First-principles data

Formula	Space group	System	Theory	Remark	Surface energy [J/m2]	experimental value
ZrSiTe(100) slab	#129	film thickness 14.9 Å	PET-OMAD-S (machine-learned potential)	-	1.5	-
wurtzite AlN(10-10) slab	#186	film thickness 16.2 Å	PBE+D3(BJ)	doubtful: it includes the strain energy of another functional's geometry	2.6	-
body-centered cubic Au(111) slab	-	film thickness 13.1 Å	PBE+D3	doubtful: it includes the strain energy of another functional's geometry	1.6	Au (fcc, Fm-3m): mean surface energy 1.4 J/m² (solid surface tension)
LaAsO3(001) slab	#11	film thickness 18.2 Å	BLYP	doubtful: it includes the strain energy of another functional's geometry	0.3	-
rutile (TiO2)	-	(100) face, film thickness 7.0 Å	MACE-MPA-0 (machine-learned potential)	-	0.7	TiO2 (rutile, P42/mnm): mean surface energy 2.2 J/m² (surface enthalpy)
TiCoSi(10-10) slab	#189	film thickness 20.6 Å	PBE	doubtful: it includes the strain energy of another functional's geometry	2.8	-
SnGeTe2(010) slab	#8	film thickness 6.4 Å	PET-OMat-S (machine-learned potential)	-	0.3	-
InGaAlAs3(11-20) slab	#156	film thickness 6.3 Å	MACE-MPA-0+D3(BJ) (machine-learned potential)	-	0.8	-
Ga3AlN4(010) slab	#8	film thickness 4.8 Å	PBE	-	1.9	-
B2 MgDy(110) slab	-	film thickness 5.3 Å	PBEsol	-	0.6	-
TaZrCN(110) slab	#123	film thickness 6.7 Å	PET-MAD-S 1.6 (machine-learned potential)	-	1.5	-
NbW2	I4/mmm	(001) surface, 19.4 Å film	PBEsol	doubtful: it includes the strain energy of another functional's geometry	4.6	-
yuanjiangite (AuSn)	-	(11-20) face, film thickness 6.5 Å	PW91	doubtful: it includes the strain energy of another functional's geometry	0.6	-
Ag3Zn(111) slab	#221	film thickness 6.9 Å	vdW-DF	-	0.8	-
body-centered cubic W(110) slab	-	film thickness 15.6 Å	vdW-DF-cx	doubtful: it includes the strain energy of another functional's geometry	3.8	W (Im-3m): mean surface energy 2.9 J/m²
PdPtF6(11-20) slab	#148	film thickness 13.2 Å	r²SCAN	doubtful: it includes the strain energy of another functional's geometry	0.5	-
In2GaP3(010) slab	#44	film thickness 18.2 Å	PBEsol	-	0.7	-
TiMo2	Fmmm	(010) surface, 9.1 Å film	LDA	doubtful: it includes the strain energy of another functional's geometry	2.8	-
δ-HfN(001) slab	-	film thickness 6.8 Å	PBEsol	-	1.7	-
WMo2(010) slab	#65	film thickness 20.0 Å	EAM (force field)	-	2.5	-
CrN(11-20) slab	#187	film thickness 8.0 Å	PBE	-	2.5	-
Nb3AsP2(010) slab	#44	film thickness 10.1 Å	PBE	-	2.4	-
ε-TaN(10-10) slab	#189	film thickness 10.6 Å	PBE	-	3.3	-
HfTiO4(100) slab	#113	film thickness 9.4 Å	PBEsol	-	1.0	-
MgO	Fm-3m	(001) surface, 4.2 Å film	PBE+D3(BJ)	doubtful: it includes the strain energy of another functional's geometry	1.3	surface energy 1.2 J/m² ((001) face, extrapolated to 0 K, cleavage or contact angle)
chalcopyrite CuGaS2(110) slab	-	film thickness 5.7 Å	PET-MAD-S 1.6 (machine-learned potential)	-	0.5	-
B2NP(11-20) slab	#160	film thickness 7.2 Å	PBE	doubtful: it includes the strain energy of another functional's geometry	0.5	-
fluorite-type PtSn2	Fm-3m	(111) surface, 7.6 Å film	LDA	-	0.7	-
AgCuPdSn(100) slab	#31	film thickness 9.0 Å	PBEsol	-	1.0	-
monoclinic ZrO2(010) slab	-	film thickness 10.4 Å	rigid-ion Morse (force field)	doubtful: the cell's symmetry or starting geometry may have kept it from a lower structure	3.9	ZrO2 (monoclinic, P21/c): mean surface energy 3.4 J/m² (surface enthalpy, anhydrous surface, averaged over facets, calorimetry on nanoparticles)
SnSSe(110) slab	#109	film thickness 10.6 Å	PBEsol	-	0.3	-
trigonal Te(0001) slab	-	film thickness 8.0 Å	PBE	-	0.6	-